We ran PET-OMat-S (machine-learned potential) on Au5Cr3 [Cmmm] (remark: not the ground state) and found that its minimum optical phonon frequency ω_min at the Γ point (imaginary modes negative) is 51.74 cm^-1.